First-principles data

1. BiAlPAs (P3m1): DFT-PBEsol min. optical phonon freq. at Γ (imag. as negative) 32.87 1/cm
2. ZrN (P63/mmc), +1% uniaxial strain along [0001], other dimensions held: DFT-r2SCAN min. optical phonon freq. at Γ (imag. as negative) 124.4 1/cm
3. HfNb3C4 (Pmmn): MACE-MPA-0 (machine-learned potential) min. optical phonon freq. at Γ (imag. as negative) 91.11 1/cm
4. vacancy-ordered double perovskite Cs2TeCl6, biaxially strained by -1% in the (001) plane: DFT-PBEsol min. optical phonon freq. at Γ (imag. as negative) 42.33 1/cm, average high-frequency dielectric constant 3.429, n_avg (long-wavelength limit, mean over directions) 1.852, n_e − n_o -0.001
5. ZrSnO4 (Cmmm), biaxially strained by -2% in the (010) plane: DFT-PBEsol min. optical phonon freq. at Γ (imag. as negative) 78.30 1/cm
6. ordered Ge0.5Si0.5C (P3m1), biaxially strained by -1% in the (0001) plane: DFT-PBEsol min. optical phonon freq. at Γ (imag. as negative) 132.2 1/cm, average high-frequency dielectric constant 7.506
7. CaHfPt2 (Amm2): PET-OMAD-S (machine-learned potential) min. optical phonon freq. at Γ (imag. as negative) 78.62 1/cm
8. Sc3Ga3WO12 (R3): PET-OMAD-S (machine-learned potential) min. optical phonon freq. at Γ (imag. as negative) 79.92 1/cm